gaseous Rh(OH)Cl2 by PW6B95-D3(BJ)//ωB97X-D3(BJ) (remark: a ground state's spin is unsure) => singlet–triplet energy difference (triplet minus singlet) 5.3 kJ mol⁻¹
gaseous Ir(CH3CH(CH3)O)Cl2 by PW6B95-D3(BJ)//ωB97X-D3(BJ) (remark: strong spin-orbit coupling is left out) => singlet–triplet energy difference (triplet minus singlet) 14.9 kJ mol⁻¹